{"formula": "RbMgPS4", "sg": "I-4", "xc": "r²SCAN+rVV10", "calculated density [g/cm^3]": 2.47, "cohesive energy [eV/atom]": 3.64}
{"formula": "PdWP8", "sg": "C2", "xc": "r²SCAN", "calculated density [g/cm^3]": 5.25, "formation energy with respect to competing phases [meV/atom]": 118, "cohesive energy [eV/atom]": 4.09, "Fermi-level density of states [per eV per atom]": 0.26}
{"formula": "Ba5Nb4O15", "sg": "P-3m1", "xc": "r²SCAN", "calculated density [g/cm^3]": 6.24, "formation energy with respect to competing phases [meV/atom]": -42, "cohesive energy [eV/atom]": 6.48}
{"formula": "ThCuKS3", "sg": "Cmcm", "xc": "r²SCAN", "calculated density [g/cm^3]": 4.75, "formation energy with respect to competing phases [meV/atom]": -28, "cohesive energy [eV/atom]": 4.95}